First-principles data

Formula; Case; Theory; Remark; E_sol (most stable site, vs. free gas, < 0 if bound, median of 5 cells) [eV]
amorphous GeS2; one CO2 molecule; r²SCAN on r²SCAN+rVV10 geometries; "not checked against measurements; a learned potential made the glass; in some cells a structure isn't fully relaxed"; -0.12
As₂Se₃ glass; one H2O molecule; rev-vdW-DF2 on r²SCAN+rVV10 geometries; "not checked against measurements; a learned potential made the glass"; -0.55